DFT (r2SCAN) run on Ga2Cu2NiPdZr2 [P-4m2], neutral V_Zr, 32-site supercell finished: mean outward shift of the defect site's first shell of neighbours = -0.269 Å, largest shift of a host atom = 1.064 Å
DFT (r2SCAN) run on SnPt5 [Cmmm], neutral V_Pt (site 1 of 3), 36-site supercell finished: mean outward shift of the defect site's first shell of neighbours = -0.068 Å, largest shift of a host atom = 0.167 Å